[Tersoff (force field)] trigonal Ge3Si (P3m1), -1.5% biaxial strain in the (0001) plane: volume = 21 Å³/atom